DFT results

According to r2SCAN+rVV10, triclinic UPCl10 (P-1) has a density-of-states mass of conduction electrons of 5.0 mₑ, an electron effective density of states (Nc) at room temperature of 2.8e+20 cm^-3, an energy separation to the next conduction band of the same spin of 0.00 eV, an energy of the opposite-spin conduction band minimum above the CBM of 0.29 eV, a valence-band density-of-states effective mass of 16 mₑ and an effective DOS N_v (T = 300 K) of 1.7e+21 cm^-3.

According to r2SCAN+U, Sr(VO)2(PO4)2·4H2O (Cc) has a density-of-states mass of conduction electrons of 7.2 mₑ, an electron effective density of states (Nc) at room temperature of 4.9e+20 cm^-3, an energy separation to the next conduction band of the same spin of 0.00 eV, an energy of the opposite-spin conduction band minimum above the CBM of 0.74 eV, a hole effective mass of 4.9 mₑ and a valence-band density-of-states effective mass of 4.5 mₑ.

At the r2SCAN+rVV10 level, tetragonal RbK4I5 (I4/mmm) shows a density-of-states mass of conduction electrons of 0.34 mₑ, an electron effective density of states (Nc) at room temperature of 4.9e+18 cm^-3, an energy difference between the first and second conduction bands of 0.49 eV, a hole effective mass of 2.8 mₑ, a valence-band density-of-states effective mass of 4.3 mₑ and an effective DOS N_v (T = 300 K) of 2.3e+20 cm^-3.

According to DFT (r2SCAN), tetragonal Ac2MgGeO6 (P4/mmm) has a density-of-states mass of conduction electrons of 0.48 mₑ, an electron effective density of states (Nc) at room temperature of 8.4e+18 cm^-3, an energy difference between the first and second conduction bands of 0.10 eV, a hole effective mass of 1.1 mₑ, a valence-band density-of-states effective mass of 2.6 mₑ and an effective DOS N_v (T = 300 K) of 1.1e+20 cm^-3.

At the r2SCAN+U level, tetragonal Fe2PaVO8 (I-4m2) shows a density-of-states mass of conduction electrons of 9.1 mₑ, an electron effective density of states (Nc) at room temperature of 6.8e+20 cm^-3, an energy separation to the next conduction band of the same spin of 0.00 eV, a hole effective mass of 1.4 mₑ, a valence-band density-of-states effective mass of 3.6 mₑ and an effective DOS N_v (T = 300 K) of 1.7e+20 cm^-3.

At the r2SCAN+rVV10 level, Rb3LiSe2 (Ibam) shows a density-of-states mass of conduction electrons of 0.32 mₑ, an electron effective density of states (Nc) at room temperature of 4.5e+18 cm^-3, an energy difference between the first and second conduction bands of 1.39 eV, a hole effective mass of 2.6 mₑ, a valence-band density-of-states effective mass of 6.4 mₑ and an effective DOS N_v (T = 300 K) of 4e+20 cm^-3.

At the DFT (r2SCAN) level, orthorhombic ScVIr2Sb2 (Pmn21) shows a density-of-states mass of conduction electrons of 1.9 mₑ, an electron effective density of states (Nc) at room temperature of 6.7e+19 cm^-3, an energy difference between the first and second conduction bands of 0.00 eV, a hole effective mass of 0.86 mₑ, a valence-band density-of-states effective mass of 1.8 mₑ and an effective DOS N_v (T = 300 K) of 6e+19 cm^-3.

At the r2SCAN+rVV10 level, triclinic C11H14N4O5 (P-1) shows a density-of-states mass of conduction electrons of 7.0 mₑ, an electron effective density of states (Nc) at room temperature of 4.6e+20 cm^-3, an energy difference between the first and second conduction bands of 0.02 eV, a hole effective mass of 7.7 mₑ, a valence-band density-of-states effective mass of 7.9 mₑ and an effective DOS N_v (T = 300 K) of 5.6e+20 cm^-3.

According to r2SCAN+rVV10, monoclinic Rb3Pr2SmSe6 (C2/m) has a density-of-states mass of conduction electrons of 1.3 mₑ, an electron effective density of states (Nc) at room temperature of 3.8e+19 cm^-3, an energy difference between the first and second conduction bands of 0.32 eV, a hole effective mass of 0.78 mₑ, a valence-band density-of-states effective mass of 1.5 mₑ and an effective DOS N_v (T = 300 K) of 4.4e+19 cm^-3.

At the DFT (r2SCAN) level, orthorhombic LiCu2F5 (Cmcm) shows a density-of-states mass of conduction electrons of 7.4 mₑ, an electron effective density of states (Nc) at room temperature of 5e+20 cm^-3, an energy separation to the next conduction band of the same spin of 0.00 eV, a valence-band density-of-states effective mass of 29 mₑ, an effective DOS N_v (T = 300 K) of 3.9e+21 cm^-3 and a separation of the two highest valence bands in the VBM spin channel of 0.00 eV.

At the DFT (r2SCAN) level, tetragonal KNaMg2P2 (P4mm) shows a density-of-states mass of conduction electrons of 0.27 mₑ, an electron effective density of states (Nc) at room temperature of 3.5e+18 cm^-3, an energy difference between the first and second conduction bands of 0.89 eV, a hole effective mass of 0.96 mₑ, a valence-band density-of-states effective mass of 6.0 mₑ and an effective DOS N_v (T = 300 K) of 3.7e+20 cm^-3.

According to DFT (r2SCAN), monoclinic AgCrHfS4 (P2) has a density-of-states mass of conduction electrons of 1.8 mₑ, an electron effective density of states (Nc) at room temperature of 5.8e+19 cm^-3, an energy separation to the next conduction band of the same spin of 0.05 eV, a hole effective mass of 0.81 mₑ, a valence-band density-of-states effective mass of 1.4 mₑ and an effective DOS N_v (T = 300 K) of 4.3e+19 cm^-3.

At the r2SCAN+rVV10 level, tetragonal Rb2SeI2Br4 (I4/m) shows a density-of-states mass of conduction electrons of 0.89 mₑ, an electron effective density of states (Nc) at room temperature of 2.1e+19 cm^-3, an energy difference between the first and second conduction bands of 1.19 eV, a hole effective mass of 1.2 mₑ, a valence-band density-of-states effective mass of 3.4 mₑ and an effective DOS N_v (T = 300 K) of 1.6e+20 cm^-3.

According to r2SCAN+U, monoclinic KFe3(CO3)4 (C2) has a density-of-states mass of conduction electrons of 20 mₑ, an electron effective density of states (Nc) at room temperature of 2.2e+21 cm^-3, an energy separation to the next conduction band of the same spin of 0.06 eV, a hole effective mass of 45 mₑ, a valence-band density-of-states effective mass of 17 mₑ and an effective DOS N_v (T = 300 K) of 1.8e+21 cm^-3.

At the r2SCAN+rVV10 level, C9H9BrCuN5 (P-1) shows a density-of-states mass of conduction electrons of 3.1 mₑ, an electron effective density of states (Nc) at room temperature of 1.4e+20 cm^-3, an energy difference between the first and second conduction bands of 0.28 eV, a hole effective mass of 18 mₑ, a valence-band density-of-states effective mass of 13 mₑ and an effective DOS N_v (T = 300 K) of 1.2e+21 cm^-3.

At the r2SCAN+rVV10 level, hexagonal FrScPo2 (P63/mmc) shows a density-of-states mass of conduction electrons of 1.6 mₑ, an electron effective density of states (Nc) at room temperature of 5e+19 cm^-3, an energy difference between the first and second conduction bands of 0.06 eV, a hole effective mass of 0.46 mₑ, a valence-band density-of-states effective mass of 1.9 mₑ and an effective DOS N_v (T = 300 K) of 6.6e+19 cm^-3.

According to DFT (r2SCAN), rhombohedral LiSr3TcO6 (R-3c) has a density-of-states mass of conduction electrons of 14 mₑ, an electron effective density of states (Nc) at room temperature of 1.4e+21 cm^-3, an energy separation to the next conduction band of the same spin of 0.00 eV, a hole effective mass of 5.2 mₑ, a valence-band density-of-states effective mass of 6.6 mₑ and an effective DOS N_v (T = 300 K) of 4.3e+20 cm^-3.

In the lab, ZnO (wurtzite, P63mc) shows a hole mass of 0.59 m_e (single value). According to DFT (r2SCAN), hexagonal ZnO (P63mc) has a density-of-states mass of conduction electrons of 0.19 mₑ, an electron effective density of states (Nc) at room temperature of 2.1e+18 cm^-3, an energy difference between the first and second conduction bands of 2.22 eV, a hole effective mass of 2.0 mₑ, a valence-band density-of-states effective mass of 3.1 mₑ and an effective DOS N_v (T = 300 K) of 1.4e+20 cm^-3.

According to r2SCAN+rVV10, trigonal NdAl3Br12 (P3121) has a density-of-states mass of conduction electrons of 17 mₑ, an electron effective density of states (Nc) at room temperature of 1.7e+21 cm^-3, an energy difference between the first and second conduction bands of 0.00 eV, a valence-band density-of-states effective mass of 14 mₑ, an effective DOS N_v (T = 300 K) of 1.3e+21 cm^-3 and an energy offset between the first and second valence bands of 0.00 eV.

According to DFT (r2SCAN), K2SmYO4 (P2/m) has a density-of-states mass of conduction electrons of 0.88 mₑ, an electron effective density of states (Nc) at room temperature of 2.1e+19 cm^-3, an energy difference between the first and second conduction bands of 0.07 eV, a hole effective mass of 2.5 mₑ, a valence-band density-of-states effective mass of 5.1 mₑ and an effective DOS N_v (T = 300 K) of 2.9e+20 cm^-3.

According to r2SCAN+rVV10, C14H16O2Pd (C2221) has a density-of-states mass of conduction electrons of 7.9 mₑ, an electron effective density of states (Nc) at room temperature of 5.5e+20 cm^-3, an energy difference between the first and second conduction bands of 0.00 eV, a hole effective mass of 7.4 mₑ, a valence-band density-of-states effective mass of 11 mₑ and an effective DOS N_v (T = 300 K) of 8.9e+20 cm^-3.

At the DFT (r2SCAN) level, magnetoplumbite-type PbAl12O19 shows a density-of-states mass of conduction electrons of 2.3 mₑ, an electron effective density of states (Nc) at room temperature of 8.9e+19 cm^-3, an energy difference between the first and second conduction bands of 0.00 eV, a hole effective mass of 2.2 mₑ, a valence-band density-of-states effective mass of 5.4 mₑ and an effective DOS N_v (T = 300 K) of 3.2e+20 cm^-3.

According to DFT (r2SCAN), ErCmS3 (Cmcm) has a density-of-states mass of conduction electrons of 0.60 mₑ, an electron effective density of states (Nc) at room temperature of 1.2e+19 cm^-3, an energy separation to the next conduction band of the same spin of 0.63 eV, a hole effective mass of 0.73 mₑ, a valence-band density-of-states effective mass of 0.87 mₑ and an effective DOS N_v (T = 300 K) of 2e+19 cm^-3.

At the DFT (r2SCAN) level, monoclinic Ba2YNpO6 (C2/m) shows a density-of-states mass of conduction electrons of 10 mₑ, an electron effective density of states (Nc) at room temperature of 8e+20 cm^-3, an energy separation to the next conduction band of the same spin of 0.00 eV, a hole effective mass of 10 mₑ, a valence-band density-of-states effective mass of 9.4 mₑ and an effective DOS N_v (T = 300 K) of 7.2e+20 cm^-3.